When triclinic SrCaAl2Si2N6 in P1 is calculated with r²SCAN, the mean energy of the longitudinal polar phonons is 72 meV.
When tetragonal AlPS4 (aluminium thiophosphate) in P-42c is calculated with r2SCAN+rVV10 and r2SCAN, the mean energy of the longitudinal polar phonons is 52 meV.
We ran r2SCAN+rVV10 and r2SCAN on orthorhombic BaLa2S4 in Pnma and found that its mean energy of the longitudinal polar phonons is 34 meV.
We ran r²SCAN on cubic TaNiGa in F-43m and found that its mean energy of the longitudinal polar phonons is 37 meV.